First-principles data

With derived from AMSET without the carriers' screening of phonons (r²SCAN's bands fitted to HSE06's, with spin-orbit coupling), and from the phonons' Boltzmann equation (r²SCAN+rVV10), we obtain for Li2PdO2 (Immm) a dimensionless figure of merit at 600 K, optimized over hole concentration, with the phonon thermal conductivity scaled from 300 K of 0.050.

With derived from AMSET without the carriers' screening of phonons (r²SCAN's bands fitted to HSE06's, with spin-orbit coupling), and from the phonons' Boltzmann equation (r²SCAN+rVV10), we obtain for Sr4SbI5 (C2/m) a dimensionless figure of merit at 600 K, optimized over hole concentration, with the phonon thermal conductivity scaled from 300 K of 0.225.

Calculations on chalcopyrite silver gallium sulfide (I-42d) with derived from AMSET without the carriers' screening of phonons (r²SCAN's bands fitted to HSE06's, with spin-orbit coupling), and from the phonons' Boltzmann equation (r²SCAN+rVV10) yield a dimensionless figure of merit at 600 K, optimized over hole concentration, with the phonon thermal conductivity scaled from 300 K of 0.762.

With derived from AMSET without the carriers' screening of phonons (r²SCAN's bands fitted to HSE06's, with spin-orbit coupling), and from the phonons' Boltzmann equation (r²SCAN+rVV10), we obtain for ordered Cd0.5Zn0.5Se0.5S0.5 (R3m) a dimensionless figure of merit at 600 K, optimized over hole concentration, with the phonon thermal conductivity scaled from 300 K of 0.13.

With derived from AMSET without the carriers' screening of phonons (r²SCAN's bands fitted to HSE06's, with spin-orbit coupling), and from the phonons' Boltzmann equation (r²SCAN+rVV10), we obtain for ε-indium monoselenide a dimensionless figure of merit at 600 K, optimized over hole concentration, with the phonon thermal conductivity scaled from 300 K of 0.114.

With derived from AMSET without the carriers' screening of phonons (r²SCAN's bands fitted to HSE06's, with spin-orbit coupling), and from the phonons' Boltzmann equation (r²SCAN+rVV10), we obtain for ordered In0.5Al0.5Sb (P-4m2) a dimensionless figure of merit at 600 K, optimized over hole concentration, with the phonon thermal conductivity scaled from 300 K of 0.225.

Calculations on calcium iodide (P-3m1) with derived from AMSET without the carriers' screening of phonons (r²SCAN's bands fitted to HSE06's, with spin-orbit coupling), and from the phonons' Boltzmann equation (r²SCAN+rVV10) yield a dimensionless figure of merit at 600 K, optimized over hole concentration, with the phonon thermal conductivity scaled from 300 K of 0.13.

With derived from AMSET without the carriers' screening of phonons (r²SCAN's bands fitted to HSE06's, with spin-orbit coupling), and from the phonons' Boltzmann equation (r²SCAN), we obtain for pyrite-type CdS2 (Pa-3) a dimensionless figure of merit at 600 K, optimized over hole concentration, with the phonon thermal conductivity scaled from 300 K of 0.478.

Calculations on ZrSnO3 (R-3) with derived from AMSET without the carriers' screening of phonons (r²SCAN's bands fitted to HSE06's, with spin-orbit coupling), and from the phonons' Boltzmann equation (r²SCAN+U+rVV10) yield a dimensionless figure of merit at 600 K, optimized over hole concentration, with the phonon thermal conductivity scaled from 300 K of 0.022.

With derived from AMSET without the carriers' screening of phonons (r²SCAN's bands fitted to HSE06's, with spin-orbit coupling), and from the phonons' Boltzmann equation (r²SCAN+rVV10), we obtain for CdAg2SiTe4 (I-4) (temperature: 300) a dimensionless figure of merit at 600 K, optimized over hole concentration, with the phonon thermal conductivity scaled from 300 K of 1.38.

Calculations on Cu2InAlO4 (P-3m1) with derived from AMSET without the carriers' screening of phonons (r²SCAN's bands fitted to HSE06's, with spin-orbit coupling), and from the phonons' Boltzmann equation (r²SCAN) yield a dimensionless figure of merit at 600 K, optimized over hole concentration, with the phonon thermal conductivity scaled from 300 K of 0.119.

Calculations on SnAl4Sb2Se (I-42m) with derived from AMSET without the carriers' screening of phonons (r²SCAN's bands fitted to HSE06's, with spin-orbit coupling), and from the phonons' Boltzmann equation (r²SCAN+rVV10) yield a dimensionless figure of merit at 600 K, optimized over hole concentration, with the phonon thermal conductivity scaled from 300 K of 0.195.

With derived from AMSET without the carriers' screening of phonons (r²SCAN's bands fitted to HSE06's, with spin-orbit coupling), and from the phonons' Boltzmann equation (r²SCAN), we obtain for AlCdCuS3 (Cm) a dimensionless figure of merit at 600 K, optimized over hole concentration, with the phonon thermal conductivity scaled from 300 K of 0.178.

Calculations on BeCd4Se5 (I-4) with derived from AMSET without the carriers' screening of phonons (r²SCAN's bands fitted to HSE06's, with spin-orbit coupling), and from the phonons' Boltzmann equation (r²SCAN+rVV10) yield a dimensionless figure of merit at 600 K, optimized over hole concentration, with the phonon thermal conductivity scaled from 300 K of 0.252.

With derived from AMSET without the carriers' screening of phonons (r²SCAN's bands fitted to HSE06's, with spin-orbit coupling), and from the phonons' Boltzmann equation (r²SCAN), we obtain for BaZnO2 (P3121) a dimensionless figure of merit at 600 K, optimized over hole concentration, with the phonon thermal conductivity scaled from 300 K of 0.092.

Calculations on Zn2SeS (P-4m2) with derived from AMSET without the carriers' screening of phonons (r²SCAN's bands fitted to HSE06's, with spin-orbit coupling), and from the phonons' Boltzmann equation (r²SCAN) yield a dimensionless figure of merit at 600 K, optimized over hole concentration, with the phonon thermal conductivity scaled from 300 K of 0.075.

Calculations on CuCaAs (P63/mmc) with derived from AMSET without the carriers' screening of phonons (r²SCAN's bands fitted to HSE06's, with spin-orbit coupling), and from the phonons' Boltzmann equation (r²SCAN) yield a dimensionless figure of merit at 600 K, optimized over hole concentration, with the phonon thermal conductivity scaled from 300 K of 0.264.

With derived from AMSET without the carriers' screening of phonons (r²SCAN's bands fitted to HSE06's, with spin-orbit coupling), and from the phonons' Boltzmann equation (r²SCAN+rVV10), we obtain for CuPt-ordered In0.5Ga0.5P (R3m) a dimensionless figure of merit at 600 K, optimized over hole concentration, with the phonon thermal conductivity scaled from 300 K of 0.083.

Calculations on AlCuSeS (Cc) (temperature: 300) with derived from AMSET without the carriers' screening of phonons (r²SCAN's bands fitted to HSE06's, with spin-orbit coupling), and from the phonons' Boltzmann equation (r²SCAN) yield a dimensionless figure of merit at 600 K, optimized over hole concentration, with the phonon thermal conductivity scaled from 300 K of 0.195.

Calculations on SbS2 (C2/m) with derived from AMSET without the carriers' screening of phonons (r²SCAN's bands fitted to HSE06's, with spin-orbit coupling), and from the phonons' Boltzmann equation (r²SCAN+rVV10) yield a dimensionless figure of merit at 600 K, optimized over hole concentration, with the phonon thermal conductivity scaled from 300 K of 0.5.

With derived from AMSET without the carriers' screening of phonons (r²SCAN's bands fitted to HSE06's, with spin-orbit coupling), and from the phonons' Boltzmann equation (r²SCAN+rVV10), we obtain for Tl2P2S6 (Immm) a dimensionless figure of merit at 600 K, optimized over hole concentration, with the phonon thermal conductivity scaled from 300 K of 0.65.

Calculations on Rb2SiAs2 (Ibam) with derived from AMSET without the carriers' screening of phonons (r²SCAN's bands fitted to HSE06's, with spin-orbit coupling), and from the phonons' Boltzmann equation (r²SCAN) yield a dimensionless figure of merit at 600 K, optimized over hole concentration, with the phonon thermal conductivity scaled from 300 K of 0.217.

Calculations on zinc-blende beryllium polonide with derived from AMSET without the carriers' screening of phonons (r²SCAN's bands fitted to HSE06's, with spin-orbit coupling), and from the phonons' Boltzmann equation (r²SCAN) yield a dimensionless figure of merit at 600 K, optimized over hole concentration, with the phonon thermal conductivity scaled from 300 K of 0.066.

With derived from AMSET without the carriers' screening of phonons (r²SCAN's bands fitted to HSE06's, with spin-orbit coupling), and from the phonons' Boltzmann equation (r²SCAN), we obtain for GaAlAsP (R3m) a dimensionless figure of merit at 600 K, optimized over hole concentration, with the phonon thermal conductivity scaled from 300 K of 0.072.